amorphous InGaZnO4 of low density (5.53 g/cm³), In atom (bonded to 5 O; to 6 O without the defect; 2.27 Å from the defect) at an O vacancy (charge 0; the missing O was bonded to 2 In, 1 Ga and 1 Zn; nearest metals Zn at 1.5 Å, Ga at 1.6 Å, In at 2.3 Å, In at 2.6 Å and Zn at 3.8 Å)
functional: HSE06 on r2SCAN geometries
remark: such values missed their lab check, which had only other elements; a learned potential made the glass
C_Q(¹¹⁵In): 141 MHz